First-principles data

crystal; space group; system; functional; remark; result
formation of [Zr(C₃H₇NO₂)(OH)₄(H₂O)] and H₂O from [Zr(OH)₄(H₂O)₂] and C₃H₇NO₂ in aqueous solution; -; ligand, in any protonation state: β-alaninate; PBE0-D3(BJ)/SMD//B3LYP-D4 with no outer waters; not checked against measurements, and ωB97M-V/SMD's mean absolute error on binding constants is 9.3 log units; log Keq at 25 °C 3.4
diamond-cubic Ge; Fd-3m; In on Ge's site next to interstitial F, at the measured lattice, charge 0; r2SCAN; -; "net atomic charge from Bader analysis for one Ge atom 2.5 Å from the center of the defect -0.12 e; net atomic charge from Bader analysis for one Ge atom 2.8 Å from the center of the defect 0.45 e; mean Bader charge per atom for 2 Ge atoms lying 3.0 Å from the defect center -0.15 e; mean Bader charge per atom for 2 Ge atoms lying 3.7 Å from the defect center 0.02 e; mean Bader charge per atom for 2 Ge atoms lying 3.9 Å from the defect center 0.00 e; net atomic charge from Bader analysis for one Ge atom 4.0 Å from the center of the defect -0.02 e"
O vacancy near the SiO₂/Si(001) interface (model 3); -; 5.7 Å into the amorphous SiO2 from interface 1, total charge 0, reaction: Si-Si + NH3 → Si-NH2 + H-Si; r2SCAN+rVV10; "one path at one site in one model; an end point may not be fully relaxed; may include a change elsewhere in the stack; more than one step, with one saddle converged; the path dips below its start; not checked against measurements"; forward energy barrier 1.13 eV
CoSi₂; Fm3̄m, #225; Fᵢ diffusion, highest saddle point along the three-dimensional migration path, F adjacent to 1 Si and 1 Co; r2SCAN; -; "q_Bader(F) -0.91 e; F Bader volume 8.8 Å³"
BP (F-43m) with Sn on 1.56% of the B sites (6.7×10²⁰ cm⁻³); -; periodic array of neutral dopants, at the undoped r2SCAN lattice, no spin-orbit coupling; r2SCAN; the same calculation in HSE06 missed its lab check; theoretical Eg(doped) − Eg(undoped), taken between host-like band edges -0.074 eV
a shorted capacitor of polar (Pca21) ZrO2 (001) between Ti-ended TiN(111) electrodes; -; 8 cation planes thick, rock-salt TiN strained to fit the film, abrupt single-domain model, polarization counted from cubic fluorite, with 1/2 N added for each outermost cation at its top interface; PBEsol on r2SCAN+rVV10 geometries; "not checked against measurements; a band edge is near the Fermi level in r2SCAN+rVV10, so carriers may spill into the film; electrons in the film probably pin an interface's barrier"; polarisation-induced change in mean electron barrier Δφn (both interfaces, up state minus down state) 0.08 eV
WC; P6̄m2, #187; Cl bound to the C vacancy, 6 W and 8 C around Cl, counting C vacancy formation relative to pure C, Cl supplied by HCl with loss of H₂; r2SCAN; not checked against measurements; "solution energy without ZPE correction 4.24 eV; heat of solution with zero-point correction 4.28 eV"
AlN; -; complex of substitutional S on the N site and substitutional S on the N site, charge -1, spin 1/2, about Cs symmetry, nucleus: Al with 4 N at 1.86 to 1.89 Å, 4.96 Å from the atom with the most spin, mean of 2 alike; DD-PBE0 on HSE06 geometries; -; "e²qQ/h of ²⁷Al -1.84 MHz; ∫(ρ↑ − ρ↓) dV over the atom's Voronoi cell 0.009 electrons"
the reaction SiH3N(CH3)2* → N(CH3)2* + SiH3* on Si-terminated TaSi2(10-12) precovered with 7.9 Cl per nm²; -; 1.53 nm² cell; rev-vdW-DF2; "this method missed its lab check on clean surfaces' barriers; the layer has a lower arrangement that the search missed; the surface itself rearranges; the layer rearranges into a higher form than its reference, and a lower one may exist; may include a further rebuilding of the surface"; change in apparent activation energy relative to the clean surface, both measured from the gas phase 1.32 eV
Ta5N6; P63/mcm; Cd migration by the interstitial mechanism; RPBE on r2SCAN geometries; "not checked against measurements; may be a little too low, as the path may rely on the cell's periodic images"; "barrier to migration parallel to the (001) plane 4.04 eV; upper-bound activation energy for migration in three dimensions 7.91 eV; solution energy at the highest saddle point, relative to bulk Cd 8.72 eV"
non-crystalline In–Ga–Zn oxide with [In]:[Ga]:[Zn] = 1:3:2; -; "In atom (with a share of the trapped electrons; neighbours O at 2.17, 2.24, 2.31, 2.40 and 2.61 Å; nearest metal Zn at 2.62 Å; 2.95 Å from the defect) at interstitial H (charge -1; as a hydroxyl; nearest metals Zn at 2.4 Å, Ga at 2.4 Å, In at 2.7 Å, Zn at 2.8 Å and Zn at 2.8 Å)"; HSE06 on r2SCAN geometries; "such values missed their lab check, which had only other elements; a learned potential made the glass; metals trap two of the electrons, and in HSE06 such forms are almost never as stable as charge +1"; "quadrupole coupling constant C_Q of ¹¹⁵In -355 MHz; ηQ 0.68"
intermediate in the aqueous cleavage of the Ti-N bond of Ti(OOH)(OH)2-NHTi(OH)3 (a cluster model of titanium nitride in peroxide) by F⁻; -; "3 further explicit waters, etchant at 1 mol/L, a path on which the metal first binds the new group; at this point: with the bond whole and a new group other than water on the metal"; ωB97M-V/SMD//B3LYP-D4; -; Ti-N WBO (bond to leaving group) 0.53
Pca2_1 Hf₀.₅Zr₀.₅O₂(111) ferroelectric capacitor with Rh(111) electrodes under short-circuit boundary conditions; -; 6 cation planes thick, ordered alloy, fcc Rh strained to fit the film, abrupt single-domain model, polarization counted from cubic fluorite, with 1 O removed for each outermost cation at its top interface, polarized toward the top interface, at the interface that the polarization points away from; r2SCAN+rVV10; not checked against measurements; "interfacial Hf–Rh contact density (Hf in the film, Rh in the electrode) 15.5 per nm²; shortest contact distance between film Hf and electrode Rh atoms 2.94 Å; average Hf(film)–Rh(electrode) contact distance 3.38 Å"
step RuF₅* → RuF₄* + F* on Si-precovered CsCl-type RuSi(110) (Ru/Si termination, 14.4 Si nm⁻²); -; supercell area of 0.97 nm²; rev-vdW-DF2; "this method missed its lab check on clean surfaces' barriers; no saddle was found on the path; the clean surface's value is doubtful; further bonds break past the saddle"; peak energy shift ΔE_peak vs. the clean surface (proposed path, gas-referenced energies) -1.68 eV
Cs adatom on suspended single-layer 1H-MoS₂ with a single Nb_Mo substitution; -; adatom at its adsorption site, supercell with 81 sheet atoms; HSE06+rVV10 on r2SCAN+rVV10 geometries; -; "HOMO energy relative to the vacuum level on the atom's side -5.15 eV; bottom empty electronic level, measured from the vacuum level on the side where the atom sits -3.01 eV"
(CH₃)₃CNH₂* dissociation to CH₃C(CH₂)(CH₃)NH₂* + H* on CO/Rh(111) with 7.9 CO species/nm²; -; supercell area of 1.01 nm²; harmonic transition-state theory on optB88-vdW//rev-vdW-DF2; "the same calculation in rev-vdW-DF2 missed its lab check on clean surfaces' barriers; any barrier to entering the layer is left out; may be too fast, as any rise to the separated fragments isn't counted"; log10 of the reactive uptake coefficient at 300 °C, excluding site blocking by the layer 0.0
bare W(110) slab; -; "surface W atom (bonded to 10 W, and to Cl of the adsorbate; level with the adsorbate-free surface's top heavy atom; one of 2 alike) beside reacted SiH3Cl (split into SiH3 (on W) and Cl (on W)), adsorbate coverage of 0.88 per nm²"; r2SCAN ΔSCF on r2SCAN+rVV10 geometries; "its lab check passed, but had no case like this; other products may be lower"; "W 4f7/2 BE (vs. EF, one-point calibration to experiment) 31.23 eV; W 4f7/2 relative binding energy (substrate line set to zero) -0.16 eV; ΔBE_initial(W 4f7/2) vs. substrate peak -0.01 eV; final-state contribution to the W 4f7/2 core-level shift relative to the substrate peak -0.15 eV"
reaction Sc(acac)3* → Sc(acac)2* + acac* on Al/Sc-terminated Al3Sc(111) precovered with 2.5 CH3CH(CH2)CH3 per nm²; -; 2.03 nm² cell, acac: acetylacetonate; harmonic transition-state theory on r2SCAN+rVV10//rev-vdW-DF2; "the same calculation in rev-vdW-DF2 missed its lab check on clean surfaces' barriers; the layer rearranges into a higher form than its reference, and a lower one may exist; no saddle, and the path may rise further; may be too fast, as any rise to the separated fragments isn't counted"; "log10 of the rate constant of the forward reaction in s⁻¹ at 200 °C -9.3; log10 of the rate constant of the forward reaction in s⁻¹ at 300 °C -5.3; log10 of the rate constant of the forward reaction in s⁻¹ at 400 °C -2.5; log10 of the reactive uptake coefficient at 300 °C, excluding site blocking by the layer -6.5"
GaP; F4̄3m, #216; substitutional As on the Ga site at the Ga-core 30° Shockley partial, Burgers vector 1/6⟨112⟩, line along ⟨110⟩, glide plane (111), core structure: glide set, with its core atoms paired along the line, one defect per 15.4 Å of line; r2SCAN; "not checked against measurements; includes the potential of a charged line, which depends on the cell"; "charge transition level ε(+2/+1) at the dislocation core, relative to the bulk VBM 0.89 eV; charge transition level ε(+1/0) at the dislocation core, relative to the bulk VBM 1.19 eV"
SiHCl₃* dissociation to SiCl₃* and H* on NiSi(010) with mixed Ni/Si termination (indexed with b < a < c); -; -; harmonic transition-state theory on RPBE//rev-vdW-DF2; the reactant is unbound in this method, so this means little; "log10 of the rate constant of the forward reaction in s⁻¹ at 200 °C 12.6; log10 of the rate constant of the forward reaction in s⁻¹ at 300 °C 12.6; log10 of the rate constant of the forward reaction in s⁻¹ at 400 °C 12.6"
HfO₂ (polar orthorhombic Pca2₁) doped with La on 6.25% of the cation sublattice and charge-balanced by vacancies on 1.56% of O sites; -; (001) film, +1% biaxial strain, Hf₃₀La₂O₆₃ SQS cell, homogeneous polarization switching via Pbcm with O crossing the cation planes; r2SCAN; "the same calculation in r2SCAN+rVV10 missed its lab check; real films switch at far lower fields"; "intrinsic coercive field for forward switching, from the steepest slope of the energy path 18.2 MV/cm; backward intrinsic coercive field (maximum-slope estimate from the switching path) 18.1 MV/cm"
non-crystalline In–Ga–Zn oxide with [In]:[Ga]:[Zn] = 1:4:1; -; "O atom (bonded to 1 In, 1 Ga and 1 Zn; 3.87 Å from the defect) at interstitial H (charge -1; as a hydroxyl; nearest metals Ga at 2.4 Å, Ga at 2.7 Å, In at 2.8 Å, In at 3.0 Å and Ga at 3.1 Å)"; HSE06 on r2SCAN geometries; "such values missed their lab check; a learned potential made the glass; metals trap two of the electrons, and in HSE06 such forms are almost never as stable as charge +1"; C_Q(¹⁷O) 5.45 MHz
O vacancy with 2 N in place of 2 O beside it near the interface of Al2O3 on GaN(0001); -; 0.8 Å from the Ga-face GaN (0001) interface (interface 1) into the amorphous Al₂O₃; HSE06; one site in one model; "net spin polarization N↑ − N↓ in charge state +1 1 Bohr magnetons; highest Hirshfeld atomic spin density, on N, q = +1 0.73 Bohr magnetons"
pristine MgO(100); -; etch step CCl4(g) → CCl3 (on 2 Mg) + Cl (on 2 Mg), where the CCl3 is held only through its Cl, with no bond from its C to the surface (CCl4 breaking its C-Cl bond), cell area 1.41 nm²; transition-state theory on rev-vdW-DF2//r2SCAN+rVV10; "not checked against measurements; the saddle may be that of another motion"; "log₁₀[r(1 Torr, 25 °C)/s⁻¹] for reaction from the gas phase (r per free site) -16.4; log₁₀[r(1 Torr, 250 °C)/s⁻¹] for reaction from the gas phase (r per free site) -7.6; log₁₀[r(1 Torr, 600 °C)/s⁻¹] for reaction from the gas phase (r per free site) -2.8; log10 of the forward rate constant (s⁻¹) at 25 °C, starting from the adsorbed reactant -11.9; log10 of the forward rate constant (s⁻¹) at 250 °C, starting from the adsorbed reactant -0.4; log10 of the forward rate constant (s⁻¹) at 600 °C, starting from the adsorbed reactant 5.7"